{"formula": "gaseous MoO2(Me-amd)", "case": "name: (N,N'-dimethylacetamidinato)dioxomolybdenum", "xc": "binary-encounter-Bethe (BEB) theory on G0W0 levels//ωB97X-D3(BJ)", "remark": "not checked against measurements", "Maxwellian-averaged ionization rate coefficient at an electron temperature of 2 eV [m³/s]": 6.4e-16, "Maxwellian-averaged ionization rate coefficient at an electron temperature of 3 eV [m³/s]": 4.7e-15, "Maxwellian-averaged ionization rate coefficient at an electron temperature of 5 eV [m³/s]": 2.9e-14, "Maxwellian-averaged ionization rate coefficient at an electron temperature of 10 eV [m³/s]": 1.5e-13}
{"formula": "gaseous V(NCO)4", "case": "name: tetrakis(isocyanato)vanadium", "xc": "binary-encounter-Bethe (BEB) theory on Hartree-Fock orbitals with an ωB97M-V threshold", "remark": "not checked against measurements; its ionization threshold is unsure", "Maxwellian-averaged ionization rate coefficient at an electron temperature of 2 eV [m³/s]": 1.6e-16, "Maxwellian-averaged ionization rate coefficient at an electron temperature of 3 eV [m³/s]": 1.6e-15, "Maxwellian-averaged ionization rate coefficient at an electron temperature of 5 eV [m³/s]": 1.3e-14, "Maxwellian-averaged ionization rate coefficient at an electron temperature of 10 eV [m³/s]": 8.9e-14}
{"formula": "gaseous Zr(tBu)(OMe)3", "case": "name: (tert-butyl)trimethoxozirconium", "xc": "binary-encounter-Bethe (BEB) theory on G0W0 levels//ωB97X-D3(BJ)", "remark": "not checked against measurements", "Maxwellian-averaged ionization rate coefficient at an electron temperature of 2 eV [m³/s]": 1e-15, "Maxwellian-averaged ionization rate coefficient at an electron temperature of 3 eV [m³/s]": 7.3e-15, "Maxwellian-averaged ionization rate coefficient at an electron temperature of 5 eV [m³/s]": 4.4e-14, "Maxwellian-averaged ionization rate coefficient at an electron temperature of 10 eV [m³/s]": 2.2e-13}
{"formula": "gaseous Rh(OMe)3", "case": "name: trimethoxorhodium", "xc": "binary-encounter-Bethe (BEB) theory on G0W0 levels//ωB97X-D3(BJ)", "remark": "not checked against measurements", "Maxwellian-averaged ionization rate coefficient at an electron temperature of 2 eV [m³/s]": 6.4e-16, "Maxwellian-averaged ionization rate coefficient at an electron temperature of 3 eV [m³/s]": 4.6e-15, "Maxwellian-averaged ionization rate coefficient at an electron temperature of 5 eV [m³/s]": 2.8e-14, "Maxwellian-averaged ionization rate coefficient at an electron temperature of 10 eV [m³/s]": 1.4e-13}
{"formula": "gaseous Al(GeH3)Cl2", "case": "name: dichloro(germyl)aluminium", "xc": "binary-encounter-Bethe (BEB) theory on G0W0 levels//ωB97X-D3(BJ)", "remark": "not checked against measurements", "Maxwellian-averaged ionization rate coefficient at an electron temperature of 2 eV [m³/s]": 3.1e-16, "Maxwellian-averaged ionization rate coefficient at an electron temperature of 3 eV [m³/s]": 3e-15, "Maxwellian-averaged ionization rate coefficient at an electron temperature of 5 eV [m³/s]": 2.1e-14, "Maxwellian-averaged ionization rate coefficient at an electron temperature of 10 eV [m³/s]": 1.1e-13}
{"formula": "gaseous WO2(NMe2)", "case": "name: (dimethylamido)dioxotungsten", "xc": "binary-encounter-Bethe (BEB) theory on G0W0 levels//ωB97X-D3(BJ)", "remark": "not checked against measurements", "Maxwellian-averaged ionization rate coefficient at an electron temperature of 2 eV [m³/s]": 3.6e-16, "Maxwellian-averaged ionization rate coefficient at an electron temperature of 3 eV [m³/s]": 3e-15, "Maxwellian-averaged ionization rate coefficient at an electron temperature of 5 eV [m³/s]": 2e-14, "Maxwellian-averaged ionization rate coefficient at an electron temperature of 10 eV [m³/s]": 1.1e-13}
{"formula": "gaseous Mo(OAc)3", "case": "name: tris(acetato)molybdenum", "xc": "binary-encounter-Bethe (BEB) theory on G0W0 levels//ωB97X-D3(BJ)", "remark": "not checked against measurements", "Maxwellian-averaged ionization rate coefficient at an electron temperature of 2 eV [m³/s]": 6.4e-16, "Maxwellian-averaged ionization rate coefficient at an electron temperature of 3 eV [m³/s]": 4.9e-15, "Maxwellian-averaged ionization rate coefficient at an electron temperature of 5 eV [m³/s]": 3.3e-14, "Maxwellian-averaged ionization rate coefficient at an electron temperature of 10 eV [m³/s]": 1.8e-13}
{"formula": "gaseous Ni(CO)3(SMe2)", "case": "name: tricarbonyl(dimethyl sulfide)nickel", "xc": "binary-encounter-Bethe (BEB) theory on G0W0 levels//ωB97X-D3(BJ)", "remark": "not checked against measurements", "Maxwellian-averaged ionization rate coefficient at an electron temperature of 2 eV [m³/s]": 7.9e-16, "Maxwellian-averaged ionization rate coefficient at an electron temperature of 3 eV [m³/s]": 4.8e-15, "Maxwellian-averaged ionization rate coefficient at an electron temperature of 5 eV [m³/s]": 2.7e-14, "Maxwellian-averaged ionization rate coefficient at an electron temperature of 10 eV [m³/s]": 1.4e-13}
{"formula": "gaseous VCpF", "case": "name: (cyclopentadienyl)fluorovanadium", "xc": "binary-encounter-Bethe (BEB) theory on G0W0 levels//ωB97X-D3(BJ)", "remark": "not checked against measurements", "Maxwellian-averaged ionization rate coefficient at an electron temperature of 2 eV [m³/s]": 6.3e-16, "Maxwellian-averaged ionization rate coefficient at an electron temperature of 3 eV [m³/s]": 4.2e-15, "Maxwellian-averaged ionization rate coefficient at an electron temperature of 5 eV [m³/s]": 2.4e-14, "Maxwellian-averaged ionization rate coefficient at an electron temperature of 10 eV [m³/s]": 1.2e-13}
{"formula": "gaseous FeO(OH)2", "case": "name: dihydroxooxoiron", "xc": "binary-encounter-Bethe (BEB) theory on G0W0 levels//ωB97X-D3(BJ)", "remark": "not checked against measurements", "Maxwellian-averaged ionization rate coefficient at an electron temperature of 2 eV [m³/s]": 1.1e-16, "Maxwellian-averaged ionization rate coefficient at an electron temperature of 3 eV [m³/s]": 1.2e-15, "Maxwellian-averaged ionization rate coefficient at an electron temperature of 5 eV [m³/s]": 8.9e-15, "Maxwellian-averaged ionization rate coefficient at an electron temperature of 10 eV [m³/s]": 5.2e-14}
{"formula": "gaseous MoCl3(NH2)", "case": "name: amidotrichloromolybdenum", "xc": "binary-encounter-Bethe (BEB) theory on G0W0 levels//ωB97X-D3(BJ)", "remark": "not checked against measurements", "Maxwellian-averaged ionization rate coefficient at an electron temperature of 2 eV [m³/s]": 4.9e-16, "Maxwellian-averaged ionization rate coefficient at an electron temperature of 3 eV [m³/s]": 4.1e-15, "Maxwellian-averaged ionization rate coefficient at an electron temperature of 5 eV [m³/s]": 2.6e-14, "Maxwellian-averaged ionization rate coefficient at an electron temperature of 10 eV [m³/s]": 1.3e-13}
{"formula": "gaseous Co(O)H2", "case": "name: dihydridooxocobalt", "xc": "binary-encounter-Bethe (BEB) theory on G0W0 levels//ωB97X-D3(BJ)", "remark": "not checked against measurements; a species has a lower, rearranged form", "Maxwellian-averaged ionization rate coefficient at an electron temperature of 2 eV [m³/s]": 1.1e-16, "Maxwellian-averaged ionization rate coefficient at an electron temperature of 3 eV [m³/s]": 9.8e-16, "Maxwellian-averaged ionization rate coefficient at an electron temperature of 5 eV [m³/s]": 6.8e-15, "Maxwellian-averaged ionization rate coefficient at an electron temperature of 10 eV [m³/s]": 3.6e-14}
{"formula": "gaseous SbCl3(PH3)", "case": "name: trichloro(phosphine)antimony", "xc": "binary-encounter-Bethe (BEB) theory on G0W0 levels//ωB97X-D3(BJ)", "remark": "not checked against measurements", "Maxwellian-averaged ionization rate coefficient at an electron temperature of 2 eV [m³/s]": 5.2e-16, "Maxwellian-averaged ionization rate coefficient at an electron temperature of 3 eV [m³/s]": 4.6e-15, "Maxwellian-averaged ionization rate coefficient at an electron temperature of 5 eV [m³/s]": 3e-14, "Maxwellian-averaged ionization rate coefficient at an electron temperature of 10 eV [m³/s]": 1.5e-13}
{"formula": "gaseous TaF4(OSiMe3)", "case": "name: tetrafluoro(trimethylsiloxo)tantalum", "xc": "binary-encounter-Bethe (BEB) theory on G0W0 levels//ωB97X-D3(BJ)", "remark": "not checked against measurements", "Maxwellian-averaged ionization rate coefficient at an electron temperature of 2 eV [m³/s]": 1.6e-16, "Maxwellian-averaged ionization rate coefficient at an electron temperature of 3 eV [m³/s]": 2e-15, "Maxwellian-averaged ionization rate coefficient at an electron temperature of 5 eV [m³/s]": 1.8e-14, "Maxwellian-averaged ionization rate coefficient at an electron temperature of 10 eV [m³/s]": 1.2e-13}
{"formula": "gaseous MgCp", "case": "name: (cyclopentadienyl)magnesium", "xc": "binary-encounter-Bethe (BEB) theory on G0W0 levels//ωB97X-D3(BJ)", "remark": "not checked against measurements", "Maxwellian-averaged ionization rate coefficient at an electron temperature of 2 eV [m³/s]": 1.6e-15, "Maxwellian-averaged ionization rate coefficient at an electron temperature of 3 eV [m³/s]": 8e-15, "Maxwellian-averaged ionization rate coefficient at an electron temperature of 5 eV [m³/s]": 3.5e-14, "Maxwellian-averaged ionization rate coefficient at an electron temperature of 10 eV [m³/s]": 1.4e-13}
{"formula": "gaseous TiCl2(NH3)", "case": "name: amminedichlorotitanium", "xc": "binary-encounter-Bethe (BEB) theory on G0W0 levels//ωB97X-D3(BJ)", "remark": "not checked against measurements", "Maxwellian-averaged ionization rate coefficient at an electron temperature of 2 eV [m³/s]": 6.9e-16, "Maxwellian-averaged ionization rate coefficient at an electron temperature of 3 eV [m³/s]": 4.6e-15, "Maxwellian-averaged ionization rate coefficient at an electron temperature of 5 eV [m³/s]": 2.6e-14, "Maxwellian-averaged ionization rate coefficient at an electron temperature of 10 eV [m³/s]": 1.2e-13}